First-principles data

rhombohedral Na7PaS6 (R3) by r²SCAN + spin-orbit coupling → Eg (r2SCAN+SOC) 2.09 eV